Within PBEsol on HSE06 geometries, Si on Al's site next to interstitial N in wurtzite AlN (P63mc) (charge +1, spin 1/2, about Cs symmetry, nucleus: Al with 4 N at 1.86 to 1.88 Å, 2.9 Å from the atom with the most spin) (remark: the isotropic part lacks core polarization) is found to have a ²⁷Al isotropic hyperfine coupling constant of -11.3 MHz and a ²⁷Al anisotropic hyperfine constant b (A∥ = a + 2b) of 0.49 MHz.
Within hybrid DFT (HSE06), the P-vacancy pair (P_{Si}–Va_{N}) in beta-Si₃N₄ (P6₃/m) (N site in a shell of 3 Si, mean radius 1.74 Å, charge states -2 and -3 with net moments of 0 μB and 1 μB respectively) (remark: it has rearranged away from the named sites; such values missed their lab check) is found to have a Franck–Condon relaxation energy in charge state -2 after a vertical transition from charge state -3 of 1.39 eV, a dimensionless Huang–Rhys coupling constant S for the defect relaxing in charge state -2 from its charge -3 geometry of 27, an effective harmonic phonon energy of the q = -2 potential energy curve in the -2/-3 configuration coordinate diagram of 47 meV, a Franck–Condon relaxation energy in charge state -3 after a vertical transition from charge state -2 of 1.52 eV, a dimensionless Huang–Rhys coupling constant S for the defect relaxing in charge state -3 from its charge -2 geometry of 54 and an effective harmonic phonon energy of the q = -3 potential energy curve in the -2/-3 configuration coordinate diagram of 25 meV.
Within rev-vdW-DF2, H₂O adsorbed on Ru(101̄5) with a precoverage of 5.9 C₂H₅ nm⁻² (surface cell area 1.35 nm²) (remark: the layer has a lower arrangement that the search missed; the search may have missed a lower arrangement of the layer) is found to have a maximum O-H bond length within the adsorbate of 0.99 Å.
Within HISS, a complex of hydrogen with silicon-site carbon close to where Si₃N₄ meets (001)-oriented Si (depth in Si = 3.8 Å, relative to interface 1) (remark: one site in one model; one charge is only metastable; the same calculation in HSE06 missed its lab check) is found to have an Et − Ev (+1/0), Si of 1.47 eV, an Et − Ev (+1/-1), Si of 1.46 eV and an Et − Ev (0/-1), Si of 1.45 eV.
The etch step *TaCl2 + *Cl → TaCl3(g) (the Ta is an adatom, and takes Cl from the terrace) on Ta(110) with 4.9 Cl per nm² on its terrace (1.23 nm² cell) was studied in r²SCAN+rVV10 (remark: not checked against measurements), where its reaction energy including product desorption equals 5.09 eV, its energy of reaction forming the adsorbed product, lowest-energy structure found equals 0.27 eV and its product desorption energy from the most stable adsorption geometry found equals 4.82 eV.
missing O atom with Cl added, near the boundary of amorphous HfO₂ on amorphous SiO₂ (at a depth of 0.3 Å in amorphous HfO₂ from interface 1) was studied in HISS (remark: one site in one model; a metastable level in HSE06; the same calculation in HSE06 missed its lab check), where its thermodynamic charge-state transition energy (+1/0) measured from the valence band top of amorphous HfO₂ equals 5.54 eV and its thermodynamic charge-state transition energy (0/-1) measured from the valence band top of amorphous HfO₂ equals 3.44 eV.
Within harmonic transition-state theory on optB88-vdW//rev-vdW-DF2, the reaction HCOOH* → HCO* + OH* on Ir(111) precovered with 7.8 Cl per nm² (1.03 nm² cell) (remark: the same calculation in rev-vdW-DF2 missed its lab check on clean surfaces' barriers; the layer rearranges into a higher form than its reference, and a lower one may exist; the search may have missed a lower arrangement of the layer) is found to have a log10(kf/s⁻¹) at 200 °C of -0.7, a log10(kf/s⁻¹) at 300 °C of 1.2, a log10(kf/s⁻¹) at 400 °C of 2.5, a log10 of the reverse rate constant in s⁻¹ at 300 °C, per site at unit coverages of 7.5 and a log10(reaction probability per collision from the gas) at 300 °C, site blocking by the layer ignored of -11.5.
Ca substituting for Sr (Ca_{Sr}) in cubic SrTiO₃ (Pm3̄m) (atoms exchanged with reservoirs of the pure elements) was studied in r²SCAN with HSE06 band edges (remark: not checked against measurements), where its formation energy with the Fermi level at midgap equals 0.26 eV and its thermodynamically stable charge state at EF = E_VBM + Eg/2 equals 0.00 e.
a shorted capacitor of wurtzite Al0.67Sc0.33N (0001) between Ti-ended TiN(111) electrodes (8 cation planes thick, ordered alloy with zigzag chains of the rarer cation, rock-salt TiN strained to fit the film, abrupt single-domain model, with Hf in place of all the outermost cations at its top interface, polarized away from the top interface) was studied in HSE06 band edges on the r²SCAN+rVV10 line-up (remark: this method missed its lab check; the electrode is strained by up to 5.6%), where its electron injection barrier at the electrode from which the polarization points away equals 1.12 eV, its φBn at the interface where P points from the film into the electrode equals 2.17 eV, its hole injection barrier at the electrode from which the polarization points away equals 3.21 eV and its depth of the valence-band maximum below the electrode Fermi level (P toward the interface) equals 2.17 eV.
Within PBEsol on HSE06 geometries, the Hf-O pair (Hf_{Ga}–Oᵢ) in monoclinic Ga₂O₃ (charge 0, spin 1/2, on the Ga site with 6 O at a mean 2.00 Å, about C1 symmetry, nucleus: Ga with 5 O at 1.86 to 2.00 Å, 2.0 Å from the atom with the most spin) (remark: this charge is never the stable one) is found to have a ⁶⁹Ga quadrupole coupling constant of 20.6 MHz and a N↑ − N↓ in the atom's Voronoi cell of -0.006 electrons.
Within LAK on r²SCAN geometries, an O atom (bonded to 1 In and 3 Zn; 3.63 Å from the defect) at an O vacancy (charge 0; the missing O was bonded to 2 In and 1 Zn; nearest metals In at 2.0 Å, In at 2.1 Å, Zn at 2.6 Å, Zn at 2.8 Å and Zn at 3.4 Å) in amorphous In-Zn oxide (In:Zn = 1:3) (remark: such values missed their lab check; a learned potential made the glass; it may ionize in a larger cell; the sign means little, as η is near 1) is found to have an electric quadrupole coupling constant C_Q of the O-17 nucleus of -2.49 MHz.
A C atom (bonded to 3 H and C; 3.1 Å above the adsorbate-free surface's top heavy atom) of intact adsorbed AlEt3 on adsorbate-free Ge(100) with buckled Ge-Ge dimers in a p(2×2) arrangement (surface coverage 0.78 nm⁻²) was studied in PBEsol ΔSCF on r²SCAN+rVV10 geometries (remark: its lab check passed, but had no case like this; at best metastable, as a reacted form is lower), where its binding energy Eb of the carbon 1s level with respect to the vacuum level of the surface without adsorbates (calibrated to one measured line) equals 288.85 eV.
Within HISS, a C dangling bond (backed by three Si) with added F near the interface of SiO2 on the polar faces of 4H-SiC (model 2) (0.9 Å into the 4H-SiC from interface 2, the C face, (000-1), of 4H-SiC against SiO2) (remark: one site in one model; shallow levels aren't counted; a lower structure may be missing) is found to have an energetically favoured defect charge q throughout the energy gap of 4H-SiC of 0.00 e.
The reaction Sn(py)* + 4 F* → Sn vacancy + SnF4(py)(g) (py = pyridine) at a top Sn atom (originally bonded to 5 O and 1 F) on fluorinated (110) surface of rutile SnO₂ bearing 9.3 F atoms per nm² (1.29 nm² surface cell) was studied in ωB97M-V//r²SCAN+rVV10 (remark: not checked against measurements; a state may be metastable; sensitive to the slab's thickness), where its etch product desorption energy equals 4.23 eV.
the transition state in the aqueous cleavage of the Si-H bond of Si(GeH3)3-H (a cluster model of SiGe) by acid hydrolysis with H3O⁺ (3 further explicit waters, etchant at 1 mol/L, direct path with no adduct; at this point: Si-O forms, Si-H breaks and 3 H transfers) was studied in B3LYP-D4/C-PCM, where its Si–H(leaving group) distance equals 1.731 Å, its modulus of the imaginary frequency ωi equals 646 1/cm, its forming Si–O bond distance equals 2.072 Å and its attack angle relative to the bond to the leaving group equals 175 °.
Within hybrid DFT (HSE06), the B-F pair (B_{Si}–F_{C}) in 4H-SiC (4H polytype, charge +1, spin 1/2, on the hexagonal site of Si and the quasi-cubic site of C, about C1 symmetry, nucleus: B with 3 C at 1.63 to 1.64 Å, part of the defect, 3.68 Å from the atom with the most spin) (remark: this charge is never the stable one) is found to have a ¹¹B quadrupolar coupling constant CQ of 4.10 MHz, a quadrupolar asymmetry parameter ηQ of 0.02, a N↑ − N↓ in the atom's Voronoi cell of 0.046 electrons, a site-projected net spin of s character (PAW sphere) of 0.002 electrons and a Np↑ − Np↓ in the atom's PAW sphere of 0.021 electrons.
tantalum interstitial in amorphous SiO₂ (net charge 0, mean of per-cell minimum-energy sites) was studied in DFT (r2SCAN) (remark: not checked against measurements; a learned potential made the glass), where its solution energy with respect to elemental bulk Ta equals 3.53 eV and its incorporation energy relative to an isolated Ta atom equals -4.39 eV.
Within hybrid DFT (HSE06), Hf on Al's site next to a vacancy of O in alpha-Al2O3 (R-3c) (charge -2, spin 1/2, about C1 symmetry, nucleus: Al with 5 O at 1.85 to 2.13 Å, 2.59 Å from the atom with the most spin) (remark: the isotropic part lacks core polarization) is found to have a ²⁷Al isotropic hyperfine coupling constant of 60.9 MHz and a ²⁷Al anisotropic hyperfine constant b (A∥ = a + 2b) of 6.66 MHz.
an unsupported (101) nanosheet comprising 8 cationic layers of orthorhombic Pca21-Hf₀.₅Zr₀.₅O₂ (polar axis along c, alternating Hf and Zr planes, 1 NH₃ adsorbed per 37 Å² surface cell on each side) was studied in r²SCAN+rVV10 (remark: not checked against measurements; it may have no barrier to the lower form; only metastable), where its vertical distance from cation layer 1 to cation layer 2, counted from the surface with positive bound charge equals 1.492 Å, its vertical distance from cation layer 2 to cation layer 3, counted from the surface with positive bound charge equals 1.949 Å, its vertical distance from cation layer 3 to cation layer 4, counted from the surface with positive bound charge equals 1.787 Å, its vertical distance from cation layer 4 to cation layer 5, counted from the surface with positive bound charge equals 1.859 Å, its vertical distance from cation layer 5 to cation layer 6, counted from the surface with positive bound charge equals 1.825 Å and its vertical distance from cation layer 6 to cation layer 7, counted from the surface with positive bound charge equals 1.912 Å.
A Ga atom (bonded to 4 O; 3.86 Å from the defect) at an O vacancy with one H 3.2 Å away (charge -1; as H on metal; the missing O was bonded to 3 Ga; the metals nearest to the vacant site are Ga at 1.6 Å, In at 1.8 Å, Ga at 2.1 Å, Ga at 3.1 Å and Ga at 3.4 Å) in amorphous In-Ga oxide (In:Ga = 1:5) was studied in DFT (r2SCAN) (remark: not checked against measurements; a learned potential made the glass; metals trap two of the electrons, and in HSE06 such forms are almost never as stable as charge +1; without the cell's charged background, about 0.2 eV higher per unit of positive charge; with the core hole its sign may differ), where its Ga 1s BE shift (initial state only) vs. mean Ga BE of the defect-free film equals 0.35 eV and its initial-state Ga 1s core-level shift (CLS) from the same atom's binding energy in the pristine structure equals 0.10 eV.
A primary knock-on sulfur atom in molybdenum sulfide MoS₂ (2H phase, CN = 3 (Mo), 150-atom supercell, T = 0 K, r2SCAN+rVV10 lattice parameters, v₀ ∥ [0.8 -1 0.2 -0.14], 60° from a bond axis, miss distance 1.4 Å to the S atom 2.8 Å ahead, single MD trajectory, 13.1 eV PKA) was studied in RPBE on r²SCAN geometries (remark: not checked against measurements), where its E_stored (relaxed defect configuration) equals 5.84 eV.
An O atom (bonded to 2 In, 1 Ga and 1 Zn; to 1 In, 1 Ga and 1 Zn without the defect; 3.30 Å from the defect) at an O vacancy (charge +2; the missing O was bonded to 1 In and 2 Ga; nearest metals Ga at 1.8 Å, In at 2.4 Å, Ga at 2.7 Å, Ga at 3.2 Å and In at 3.6 Å) in amorphous In-Ga-Zn-O (In:Ga:Zn = 1:1:2) was studied in DFT (r2SCAN) (remark: such values missed their lab check; a learned potential made the glass), where its electric quadrupole coupling constant C_Q of the O-17 nucleus equals -3.39 MHz and its ηQ equals 0.34.
Within RPBE//rev-vdW-DF2, the reaction Ru(acac)2(CO)2* → Ru(acac)(CO)2* + acac* on Al-terminated RuAl(100) precovered with 4.3 C2H5 per nm² (1.61 nm² cell, acac: acetylacetonate) (remark: only an estimate, as no saddle converged; the reactant is unbound in this method, so this means little; the top lies below the separated reactants or products) is found to have an Ea from the adsorbed reactant of -1.28 eV.
The reaction Si-Si + HCl → Si-Cl + H-Si of one molecule with one Si-Si bond in Si₄₀O₇₀ model of amorphous SiOₓ with x = 1.75 (one typical site, d(Si–Si) = 2.34 Å, attacked Si bound to 3 O + 1 Si, leaving Si to 3 O + 1 Si, ∠(attacked–leaving–neighbor) = 102°, 115°, 120°) was studied in PBE0-D3(BJ) on r²SCAN+rVV10 geometries (remark: the glass is a bond-switching model), where its calculated band gap Eg at Γ of the pristine host (no molecule present) equals 6.54 eV, its calculated Γ-point band gap of the supercell in the pre-reaction complex equals 6.54 eV and its calculated product-state energy gap of the cell at the Gamma point equals 6.71 eV.
Within DD-r²SCAN, Sn on Ga's site next to a vacancy of In in InGaZnO4 (P2/m) (with its cations ordered, on the In site with 6 O neighbours at a mean 2.19 Å, net spin 1 μB at charge -1 and 0 μB at charge -2) (remark: the same atoms are lower as another defect; such values missed their lab check) is found to have a Franck–Condon relaxation energy in charge state -1 after a vertical transition from charge state -2 of 1.17 eV, a dimensionless Huang–Rhys coupling constant S for the defect relaxing in charge state -1 from its charge -2 geometry of 36, an effective harmonic phonon energy of the q = -1 potential energy curve in the -1/-2 configuration coordinate diagram of 28 meV, a Franck–Condon relaxation energy in charge state -2 after a vertical transition from charge state -1 of 1.29 eV, a dimensionless Huang–Rhys coupling constant S for the defect relaxing in charge state -2 from its charge -1 geometry of 35 and an effective harmonic phonon energy of the q = -2 potential energy curve in the -1/-2 configuration coordinate diagram of 33 meV.
Within r²SCAN+rVV10 with HSE06 band edges, interstitial Mn in As2Se3 (C2/m) (remark: a lower state may be missing; this method missed its lab check on levels) is found to have a ZPL energy for hole capture by the -1 charge state of 0.54 eV.
Cd on C's site in C (Fd-3m) (charge -1, spin 1/2, about C3v symmetry, nucleus: C with 4 C at 1.52 to 1.55 Å, 5.38 Å from the atom with the most spin, mean of 3 alike) was studied in r²SCAN on HSE06 geometries, where its N↑ − N↓ in the atom's Voronoi cell equals 0.010 electrons.
Within r²SCAN ΔSCF on r²SCAN+rVV10 geometries, a C atom (bonded to 3 H and N; one of 4 alike) of intact adsorbed SiH2(NMe2)2 on bare Cu(111) (coverage 1.14 per nm²) (remark: its lab check passed, but had no case like this; the hole is probably overscreened in this small cell) is found to have a C 1s binding energy (referenced to the Fermi level, calibrated to one measured line) of 285.96 eV.
The etch step (*Cl)3(*O)(*OH)ZrCl → the surface without it + ZrCl4(g) (ZrCl4 leaving; once the site has reacted with 4 HCl) on clean m-ZrO₂ (001) surface (1.07 nm² surface cell) was studied in RPBE//r²SCAN+rVV10 (remark: not checked against measurements; the saddle covers only part of the step; the surface is metastable, as it has a lower form), where its activation energy Ea equals 1.29 eV and its largest forward energy span between any two states of the reaction profile, including desorption equals 1.29 eV.
Within HISS, phosphorus on the germanium site near the GeO₂/germanium(001) interface (depth in Ge = 3.6 Å, relative to interface 1) (remark: one site in one model; a metastable level in HSE06; the same calculation in HSE06 missed its lab check) is found to have an Et − Ev (+1/0), Ge of 0.85 eV and an Et − Ev (0/-1), Ge of 0.75 eV.
the reaction Mo(CH2CHCH2)Cp(CO)2* → Mo(cyclo[CCHCHCHCH])(CH2CHCH2)(CO)2* + H* on Mo(110) precovered with 11.4 O per nm² (surface cell area 1.75 nm²) was studied in harmonic transition-state theory on optB88-vdW//rev-vdW-DF2 (remark: the same calculation in rev-vdW-DF2 missed its lab check on clean surfaces' barriers; the layer has a lower arrangement that the search missed; the layer rearranges into a higher form than its reference, and a lower one may exist; may be too fast, as any rise to the separated fragments isn't counted), where its log10(reaction probability per collision from the gas) at 300 °C, site blocking by the layer ignored equals -11.3.
Within LAK on r²SCAN geometries, an In atom (bonded to 6 O at 2.14 to 2.23 Å) in amorphous In-Ga-Zn-O (In:Ga:Zn = 2:3:1) (non-defective cell, melt-quench realization 6) (remark: such values missed their lab check, which had only other elements; a learned potential made the glass) is found to have a ¹¹⁵In quadrupole coupling C_Q (eQV_zz/h) of -154 MHz.